Formula & Space group & System & Functional & Surface energy σ [J/m²] \\
\hline
YAlS$_3$ & #62 & (121) face & r²SCAN+rVV10 & 0.80 \\